First-principles data

[PET-OMat-S (machine-learned potential)] tetragonal CaHfIr(100) (P4/nmm), film 9.0 angstroms in thickness: surface energy = 1.05 J/m²
[r2SCAN] Hf2RuRh (P4/mmm), (110) surface, 9.1 Å film: surface energy = 1.91 J/m²
[HSE06] orthorhombic InAl₂NP₂(100) (Imm2), film 5.6 angstroms in thickness: surface energy = 1.03 J/m²
[WC] orthorhombic ordered Cd₀.₅Hg₀.₅Te(001) (Pnma), film 6.0 angstroms in thickness (remark: doubtful: it includes the strain energy of another functional's geometry): surface energy = 0.33 J/m²
[HSE06] orthorhombic ordered Ga₀.₅Al₀.₅Sb(110) (Pca2₁), film 10.6 angstroms in thickness (remark: doubtful: it includes the strain energy of another functional's geometry): surface energy = 0.74 J/m²
[EAM (force field)] TiAl8 (I4/mmm), (001) surface, 7.8 Å film: surface energy = 0.77 J/m²
[LDA] orthorhombic Ga₂AlN₃(110) (C222₁), film 8.5 angstroms in thickness (remark: doubtful: it includes the strain energy of another functional's geometry): surface energy = 3.71 J/m²
[HSE06] orthorhombic Ag₂In(001) (Cmcm), film 4.8 angstroms in thickness (remark: doubtful: it includes the strain energy of another functional's geometry): surface energy = 0.61 J/m²
[HSE06] rhombohedral Zr₂InN(112̄0) (R3̄m), film 6.5 angstroms in thickness (remark: doubtful: it includes the strain energy of another functional's geometry): surface energy = 1.70 J/m²
[rVV10] rhombohedral ordered Cd₀.₆Hg₀.₄Se₀.₂Te₀.₈(112̄0) (R3m), film 9.1 angstroms in thickness (remark: doubtful: it includes the strain energy of another functional's geometry): surface energy = 0.31 J/m²
[PET-OMat-S (machine-learned potential)] Sc2SbTe (P63/mmc), (11-20) surface, 4.1 Å film: surface energy = 0.55 J/m²
[PET-OMAD-S (machine-learned potential)] tetragonal YB₂C₂(101) (I4/mcm), film 10.6 angstroms in thickness: surface energy = 1.85 J/m²
[r²SCAN+SOC] tetragonal Y₅RuIr₄(110) (P4/mmm), film 9.6 angstroms in thickness (remark: doubtful: it includes the strain energy of another functional's geometry): surface energy = 1.58 J/m²
[r²SCAN+SOC] CsTlCu2Cl4 (I222), (010) surface, 11.9 Å film (remark: doubtful: it includes the strain energy of another functional's geometry): surface energy = 0.11 J/m²
[vdW-DF-C09] Ru5Rh (R32), (10-10) surface, 4.0 Å film (remark: doubtful: it includes the strain energy of another functional's geometry): surface energy = 3.84 J/m²
[r2SCAN] rhombohedral HfZr₂MoC₄(112̄0) (R3m), film 6.5 angstroms in thickness: surface energy = 3.08 J/m²
[r2SCAN] MgCd2ZnSe4 (P3m1), (11-20) surface, 8.4 Å film: surface energy = 0.34 J/m²
[PBEsol] tetragonal Nb₄CrN₅(100) (I4/m), film 13.7 angstroms in thickness: surface energy = 1.64 J/m²
[PET-OMat-S (machine-learned potential)] rhombohedral Pd₃Se₂(0001) (R32), film 13.0 angstroms in thickness: surface energy = 0.85 J/m²
[r2SCAN] orthorhombic VCoNi₂Si₅(010) (Imm2), film 3.8 angstroms in thickness: surface energy = 1.80 J/m²
[SevenNet-0 (machine-learned potential)] trigonal Ba₂TiMnSe₆(101̄0) (P3̄m1), film 6.0 angstroms in thickness (remark: not the ground state): surface energy = 0.18 J/m²
[PBEsol] cubic TaMo₃(110) (Fm3̄m), film 6.7 angstroms in thickness: surface energy = 3.23 J/m²
[HSEsol] rhombohedral CsAcS₂(112̄0) (R3̄m), film 4.4 angstroms in thickness (remark: doubtful: it includes the strain energy of another functional's geometry): surface energy = 0.50 J/m²
[LDA] monoclinic Pb₄SnS₅(010) (C2/m), film 8.3 angstroms in thickness (remark: doubtful: it includes the strain energy of another functional's geometry): surface energy = 0.43 J/m²